compound & symmetry & theory & volume per atom [Å3/atom] \\
\hline
beta-Ge3N4 & P63/m & r2SCAN meta-GGA & 12.4 \\